## sapphire (alumina), substitutional Li impurity at the Al site, net spin 0 μB at charge 0 and 1 μB at charge -1
r²SCAN results
remark: the spin is unsure; less sure for a partly filled level; such values missed their lab check
relaxation energy (charge -1, from the geometry of charge 0): 5.06 eV

## 4H-silicon carbide, O interstitial neighboring a Si-on-C antisite defect, on the quasi-cubic site of C, net spin 1 μB at charge +3 and 0 μB at charge +2
HSE06 results
remark: one charge is never the lowest (negative U); such values missed their lab check
relaxation energy (charge +3, from the geometry of charge +2): 0.49 eV
Huang Rhys factor (charge +3, from the geometry of charge +2): 10
effective phonon energy (charge +3, along the +3/+2 configuration coordinate): 43 meV
relaxation energy (charge +2, from the geometry of charge +3): 0.54 eV
Huang Rhys factor (charge +2, from the geometry of charge +3): 11
effective phonon energy (charge +2, along the +3/+2 configuration coordinate): 45 meV

## m-hafnium oxide, O-site vacancy neighboring a substitutional S impurity at the O site, on the O site with 3 Hf neighbours at a mean 2.08 Å and the O site with 3 Hf neighbours at a mean 2.08 Å, net spin 0 μB at charge +2 and 1 μB at charge +1, in a metastable form at charge +1
HISS results
remark: it has rearranged away from the named sites; such values missed their lab check
relaxation energy (charge +2, from the geometry of charge +1): 1.28 eV
Huang Rhys factor (charge +2, from the geometry of charge +1): 49
effective phonon energy (charge +2, along the +2/+1 configuration coordinate): 22 meV
relaxation energy (charge +1, from the geometry of charge +2): 1.07 eV
Huang Rhys factor (charge +1, from the geometry of charge +2): 41
effective phonon energy (charge +1, along the +2/+1 configuration coordinate): 21 meV

## silicon, Mn interstitial neighboring substitutional Au, net spin 3 μB at charge +1 and 4 μB at charge 0
DD-r2SCAN results
remark: may be a broken-symmetry spin state; such values missed their lab check
relaxation energy (charge +1, from the geometry of charge 0): 0.10 eV
Huang Rhys factor (charge +1, from the geometry of charge 0): 5.3
effective phonon energy (charge +1, along the +1/0 configuration coordinate): 19 meV
relaxation energy (charge 0, from the geometry of charge +1): 0.09 eV
Huang Rhys factor (charge 0, from the geometry of charge +1): 5.0
effective phonon energy (charge 0, along the +1/0 configuration coordinate): 18 meV

## aluminum nitride, substitutional As impurity at the Al site, net spin 1 μB at charge +1 and 0 μB at charge 0
HSE06 results
remark: one charge is never the lowest (negative U); such values missed their lab check
relaxation energy (charge +1, from the geometry of charge 0): 1.44 eV
relaxation energy (charge 0, from the geometry of charge +1): 1.42 eV